First-principles data

When rock-salt columbium carbide (Fm-3m, No. 225) is calculated with RPBE, the density of states within about 0.2 eV of the Fermi level is 0.376 states/eV per atom and the mean Fermi velocity is 7.936 10⁵ m/s.
When Ga4C (P-43m) is calculated with PBEsol+D3(BJ), the density of states within about 0.2 eV of the Fermi level is 0.316 states/eV per atom.
When TaZrCN (R3m, No. 160) is calculated with DFT (PBEsol), the density of states within about 0.2 eV of the Fermi level is 0.295 states/eV per atom and the mean Fermi velocity is 7.706 10⁵ m/s.
When 1T-titanium(IV) telluride is calculated with LDA+SOC, the density of states within about 0.2 eV of the Fermi level is 0.506 states/eV per atom and the mean Fermi velocity is 4.314 10⁵ m/s.